crystal	symmetry	case	theory	result
hexagonal SrAuAs	P-6m2	-	SOGGA	electronic density of states near the Fermi level (within about 0.4 eV) 0.180 states/eV per atom
monoclinic Sn8Ge4PbSi3	Pm	-	PBEsol	electronic density of states near the Fermi level (within about 0.4 eV) 0.140 states/eV per atom; excess enthalpy over a mechanical mixture of R-3m Sn2GeSi and R-3m Sn2GePb -4.402 meV/atom
tetragonal Au2CuSnTe4	I-42m	neutral H interstitial (H_i), 32-atom simulation cell	OFR2	electronic density of states near the Fermi level (within about 0.4 eV) 0.347 states/eV per atom
hexagonal ordered LaNiSb0.5P0.5	P-6m2	substitutional Cu impurity at the Ni site (CuNi) (next to 3 Sb), sublattice concentration 1/8	HSE06	electronic density of states near the Fermi level (within about 0.4 eV) 0.443 states/eV per atom